DFT results

- Bi2La6SiTe3 in No. 12: r2SCAN+rVV10 field gradient Vzz (Si) 0.41 ×10²¹ V/m², field gradient's asymmetry (Si) 0.19, field gradient Vzz (Bi) 4.25 ×10²¹ V/m², field gradient's asymmetry (Bi) 0.16, quadrupole coupling size (Bi) 43.4 MHz, highest NQR line (Bi) 7.21 MHz
- GeSn4Te5 in No. 166: r2SCAN+rVV10 theoretical least direct gap 0.06 eV, theoretical band gap with spin-orbit coupling 0.09 eV